First-principles data

Q: What does scalar-relativistic r2SCAN give for an isolated pair of neutral Ca and Pd atoms (lowest electronic state found, head-on collision, by centre-of-mass energy) (remark: not checked against measurements)?
A: The distance of closest approach (at 1000 eV) is 0.586 Å and the distance of closest approach (at 3000 eV) is 0.4004 Å.

Q: What does scalar-relativistic ωB97M-V give for an isolated pair of neutral Mg and As atoms (lowest electronic state found, head-on collision, by centre-of-mass energy) (remark: not checked against measurements)?
A: The distance of closest approach (at 1000 eV) is 0.4617 Å and the distance of closest approach (at 3000 eV) is 0.3054 Å.

Q: What does scalar-relativistic r2SCAN give for a single gas-phase pair of neutral P and Cl atoms (b = 0 trajectory on the lowest electronic state found, as a function of relative translational energy) (remark: not checked against measurements)?
A: The distance of closest approach (at 1 eV) is 1.551 Å, the distance of closest approach (at 3 eV) is 1.492 Å, the distance of closest approach (at 10 eV) is 1.362 Å, the distance of closest approach (at 30 eV) is 1.182 Å, the distance of closest approach (at 100 eV) is 0.925 Å and the distance of closest approach (at 300 eV) is 0.651 Å.

Q: What does scalar-relativistic r2SCAN give for a single gas-phase pair of neutral Ca and Fe atoms (b = 0 trajectory on the lowest electronic state found, as a function of relative translational energy) (remark: not checked against measurements)?
A: The distance of closest approach (at 1 eV) is 1.702 Å, the distance of closest approach (at 3 eV) is 1.540 Å, the distance of closest approach (at 10 eV) is 1.345 Å, the distance of closest approach (at 30 eV) is 1.136 Å, the distance of closest approach (at 100 eV) is 0.892 Å and the distance of closest approach (at 300 eV) is 0.692 Å.

Task: estimate the scalar-relativistic r2SCAN result for a single gas-phase pair of neutral Zn and Ba atoms (b = 0 trajectory on the lowest electronic state found, as a function of relative translational energy) (remark: not checked against measurements).
Answer: distance of closest approach (at 1000 eV) 0.651 Å and distance of closest approach (at 3000 eV) 0.4631 Å

Q: What does scalar-relativistic CCSD(T) give for a single gas-phase pair of neutral Nb and Re atoms (b = 0 trajectory on the lowest electronic state found, as a function of relative translational energy) (remark: not checked against measurements; lacks spin-orbit coupling, which matters here; less sure, as one determinant describes the pair poorly)?
A: The distance of closest approach (at 3 eV) is 1.589 Å, the distance of closest approach (at 10 eV) is 1.500 Å, the distance of closest approach (at 30 eV) is 1.357 Å and the distance of closest approach (at 100 eV) is 1.149 Å.

Task: estimate the scalar-relativistic Hartree-Fock result for an isolated pair of neutral S and Hg atoms (lowest electronic state found, head-on collision, by centre-of-mass energy) (remark: not checked against measurements).
Answer: distance of closest approach (at 1000 eV) 0.605 Å and distance of closest approach (at 3000 eV) 0.4235 Å

Q: What does scalar-relativistic Hartree-Fock give for a single gas-phase pair of neutral Ru and Au atoms (b = 0 trajectory on the lowest electronic state found, as a function of relative translational energy) (remark: not checked against measurements)?
A: The distance of closest approach (at 1000 eV) is 0.739 Å and the distance of closest approach (at 3000 eV) is 0.542 Å.

Q: What does scalar-relativistic ωB97M-V give for a single gas-phase pair of neutral Ar and Ba atoms (b = 0 trajectory on the lowest electronic state found, as a function of relative translational energy) (remark: not checked against measurements)?
A: The distance of closest approach (at 1 eV) is 2.582 Å, the distance of closest approach (at 3 eV) is 2.251 Å, the distance of closest approach (at 10 eV) is 1.886 Å, the distance of closest approach (at 30 eV) is 1.544 Å, the distance of closest approach (at 100 eV) is 1.181 Å and the distance of closest approach (at 300 eV) is 0.873 Å.

Task: estimate the scalar-relativistic LDA result for an isolated pair of neutral Mg and Ir atoms (lowest electronic state found, head-on collision, by centre-of-mass energy) (remark: not checked against measurements; lacks spin-orbit coupling, which matters here).
Answer: distance of closest approach (at 1 eV) 1.766 Å, distance of closest approach (at 3 eV) 1.678 Å, distance of closest approach (at 10 eV) 1.494 Å, distance of closest approach (at 30 eV) 1.264 Å and distance of closest approach (at 100 eV) 1.007 Å

Task: estimate the scalar-relativistic PBE0 result for a single gas-phase pair of neutral Ta and W atoms (b = 0 trajectory on the lowest electronic state found, as a function of relative translational energy) (remark: not checked against measurements; lacks spin-orbit coupling, which matters here).
Answer: distance of closest approach (at 1 eV) 1.729 Å, distance of closest approach (at 3 eV) 1.674 Å, distance of closest approach (at 10 eV) 1.555 Å, distance of closest approach (at 30 eV) 1.396 Å and distance of closest approach (at 100 eV) 1.181 Å

Task: estimate the scalar-relativistic PBE0 result for an isolated pair of neutral O and Tl atoms (lowest electronic state found, head-on collision, by centre-of-mass energy) (remark: not checked against measurements).
Answer: distance of closest approach (at 1000 eV) 0.502 Å and distance of closest approach (at 3000 eV) 0.3383 Å

Task: estimate the scalar-relativistic CCSD(T) result for a single gas-phase pair of neutral Si and Tc atoms (b = 0 trajectory on the lowest electronic state found, as a function of relative translational energy) (remark: not checked against measurements).
Answer: distance of closest approach (at 1 eV) 1.676 Å, distance of closest approach (at 3 eV) 1.609 Å, distance of closest approach (at 10 eV) 1.460 Å, distance of closest approach (at 30 eV) 1.256 Å, distance of closest approach (at 100 eV) 1.002 Å and distance of closest approach (at 300 eV) 0.762 Å

Q: What does scalar-relativistic MP2 give for an isolated pair of neutral Li and Ar atoms (lowest electronic state found, head-on collision, by centre-of-mass energy) (remark: not checked against measurements)?
A: The distance of closest approach (at 1 eV) is 1.824 Å, the distance of closest approach (at 3 eV) is 1.543 Å, the distance of closest approach (at 10 eV) is 1.246 Å, the distance of closest approach (at 30 eV) is 0.961 Å, the distance of closest approach (at 100 eV) is 0.625 Å and the distance of closest approach (at 300 eV) is 0.4128 Å.

Task: estimate the scalar-relativistic Hartree-Fock result for an isolated pair of neutral Ru and Sb atoms (lowest electronic state found, head-on collision, by centre-of-mass energy) (remark: not checked against measurements).
Answer: distance of closest approach (at 3 eV) 2.055 Å, distance of closest approach (at 10 eV) 1.795 Å, distance of closest approach (at 30 eV) 1.533 Å, distance of closest approach (at 100 eV) 1.233 Å, distance of closest approach (at 300 eV) 0.966 Å and distance of closest approach (at 1000 eV) 0.711 Å

Q: What does scalar-relativistic CCSD(T) give for an isolated pair of neutral V and Ta atoms (lowest electronic state found, head-on collision, by centre-of-mass energy) (remark: not checked against measurements; lacks spin-orbit coupling, which matters here; less sure, as one determinant describes the pair poorly)?
A: The distance of closest approach (at 1 eV) is 1.610 Å, the distance of closest approach (at 3 eV) is 1.545 Å and the distance of closest approach (at 10 eV) is 1.419 Å.

Q: What does scalar-relativistic Hartree-Fock give for an isolated pair of neutral Zn and Re atoms (lowest electronic state found, head-on collision, by centre-of-mass energy) (remark: not checked against measurements; lacks spin-orbit coupling, which matters here)?
A: The distance of closest approach (at 1 eV) is 2.528 Å, the distance of closest approach (at 3 eV) is 2.099 Å, the distance of closest approach (at 10 eV) is 1.725 Å, the distance of closest approach (at 30 eV) is 1.421 Å and the distance of closest approach (at 100 eV) is 1.117 Å.

Task: estimate the scalar-relativistic ωB97M-V result for a single gas-phase pair of neutral Be and Sc atoms (b = 0 trajectory on the lowest electronic state found, as a function of relative translational energy) (remark: not checked against measurements).
Answer: distance of closest approach (at 1 eV) 1.969 Å, distance of closest approach (at 3 eV) 1.648 Å, distance of closest approach (at 10 eV) 1.215 Å, distance of closest approach (at 30 eV) 0.948 Å, distance of closest approach (at 100 eV) 0.691 Å and distance of closest approach (at 300 eV) 0.4602 Å

Task: estimate the scalar-relativistic CCSD(T) result for a single gas-phase pair of neutral N and Tl atoms (b = 0 trajectory on the lowest electronic state found, as a function of relative translational energy) (remark: not checked against measurements; lacks spin-orbit coupling, which matters here).
Answer: distance of closest approach (at 1 eV) 1.676 Å, distance of closest approach (at 3 eV) 1.553 Å, distance of closest approach (at 10 eV) 1.365 Å, distance of closest approach (at 30 eV) 1.159 Å and distance of closest approach (at 100 eV) 0.911 Å

Q: What does scalar-relativistic CCSD(T) give for a single gas-phase pair of neutral V and Kr atoms (b = 0 trajectory on the lowest electronic state found, as a function of relative translational energy) (remark: not checked against measurements)?
A: The distance of closest approach (at 1 eV) is 2.279 Å, the distance of closest approach (at 3 eV) is 1.967 Å, the distance of closest approach (at 10 eV) is 1.656 Å, the distance of closest approach (at 30 eV) is 1.365 Å, the distance of closest approach (at 100 eV) is 1.057 Å and the distance of closest approach (at 300 eV) is 0.807 Å.

Task: estimate the scalar-relativistic CCSD(T) result for a single gas-phase pair of neutral B and Br atoms (b = 0 trajectory on the lowest electronic state found, as a function of relative translational energy) (remark: not checked against measurements).
Answer: distance of closest approach (at 1 eV) 1.382 Å, distance of closest approach (at 3 eV) 1.329 Å, distance of closest approach (at 10 eV) 1.207 Å, distance of closest approach (at 30 eV) 1.031 Å, distance of closest approach (at 100 eV) 0.781 Å and distance of closest approach (at 300 eV) 0.552 Å

Task: estimate the scalar-relativistic ωB97M-V result for an isolated pair of neutral Ti and Pd atoms (lowest electronic state found, head-on collision, by centre-of-mass energy) (remark: not checked against measurements).
Answer: distance of closest approach (at 1 eV) 1.760 Å, distance of closest approach (at 3 eV) 1.649 Å, distance of closest approach (at 10 eV) 1.469 Å, distance of closest approach (at 30 eV) 1.270 Å, distance of closest approach (at 100 eV) 1.026 Å and distance of closest approach (at 300 eV) 0.807 Å

Q: What does scalar-relativistic ωB97M-V give for a single gas-phase pair of neutral Os and Pt atoms (b = 0 trajectory on the lowest electronic state found, as a function of relative translational energy) (remark: not checked against measurements; lacks spin-orbit coupling, which matters here)?
A: The distance of closest approach (at 1 eV) is 1.875 Å, the distance of closest approach (at 3 eV) is 1.808 Å, the distance of closest approach (at 10 eV) is 1.655 Å, the distance of closest approach (at 30 eV) is 1.463 Å, the distance of closest approach (at 100 eV) is 1.229 Å and the distance of closest approach (at 300 eV) is 1.007 Å.

Task: estimate the scalar-relativistic CCSD(T) result for a single gas-phase pair of neutral Ga and Kr atoms (b = 0 trajectory on the lowest electronic state found, as a function of relative translational energy) (remark: not checked against measurements).
Answer: distance of closest approach (at 1 eV) 2.387 Å, distance of closest approach (at 3 eV) 2.044 Å, distance of closest approach (at 10 eV) 1.682 Å, distance of closest approach (at 30 eV) 1.377 Å, distance of closest approach (at 100 eV) 1.063 Å and distance of closest approach (at 300 eV) 0.818 Å

Q: What does scalar-relativistic r2SCAN give for a single gas-phase pair of neutral S and Tc atoms (b = 0 trajectory on the lowest electronic state found, as a function of relative translational energy) (remark: not checked against measurements)?
A: The distance of closest approach (at 300 eV) is 0.784 Å, the distance of closest approach (at 1000 eV) is 0.541 Å and the distance of closest approach (at 3000 eV) is 0.3695 Å.

Task: estimate the scalar-relativistic ωB97M-V result for a single gas-phase pair of neutral Cr and Pb atoms (b = 0 trajectory on the lowest electronic state found, as a function of relative translational energy) (remark: not checked against measurements; lacks spin-orbit coupling, which matters here).
Answer: distance of closest approach (at 1 eV) 2.106 Å, distance of closest approach (at 3 eV) 1.954 Å, distance of closest approach (at 10 eV) 1.714 Å, distance of closest approach (at 30 eV) 1.459 Å and distance of closest approach (at 100 eV) 1.162 Å

Q: What does scalar-relativistic LDA give for a single gas-phase pair of neutral He and In atoms (b = 0 trajectory on the lowest electronic state found, as a function of relative translational energy) (remark: not checked against measurements)?
A: The distance of closest approach (at 1000 eV) is 0.2807 Å and the distance of closest approach (at 3000 eV) is 0.1587 Å.

Q: What does scalar-relativistic PBE0 give for an isolated pair of neutral K and Bi atoms (lowest electronic state found, head-on collision, by centre-of-mass energy) (remark: not checked against measurements)?
A: The distance of closest approach (at 300 eV) is 0.900 Å, the distance of closest approach (at 1000 eV) is 0.644 Å and the distance of closest approach (at 3000 eV) is 0.4506 Å.

Task: estimate the scalar-relativistic CCSD(T) result for a single gas-phase pair of neutral Ag and Lu atoms (b = 0 trajectory on the lowest electronic state found, as a function of relative translational energy) (remark: not checked against measurements).
Answer: distance of closest approach (at 1 eV) 2.022 Å, distance of closest approach (at 3 eV) 1.904 Å, distance of closest approach (at 10 eV) 1.691 Å, distance of closest approach (at 30 eV) 1.455 Å, distance of closest approach (at 100 eV) 1.181 Å and distance of closest approach (at 300 eV) 0.948 Å

Q: What does scalar-relativistic Hartree-Fock give for a single gas-phase pair of neutral Br and Au atoms (b = 0 trajectory on the lowest electronic state found, as a function of relative translational energy) (remark: not checked against measurements)?
A: The distance of closest approach (at 1000 eV) is 0.700 Å and the distance of closest approach (at 3000 eV) is 0.513 Å.

Task: estimate the scalar-relativistic r2SCAN result for an isolated pair of neutral C and Sn atoms (lowest electronic state found, head-on collision, by centre-of-mass energy) (remark: not checked against measurements).
Answer: distance of closest approach (at 1000 eV) 0.4253 Å and distance of closest approach (at 3000 eV) 0.2712 Å

Task: estimate the scalar-relativistic MP2 result for a single gas-phase pair of neutral F and I atoms (b = 0 trajectory on the lowest electronic state found, as a function of relative translational energy) (remark: not checked against measurements).
Answer: distance of closest approach (at 1000 eV) 0.4892 Å and distance of closest approach (at 3000 eV) 0.3217 Å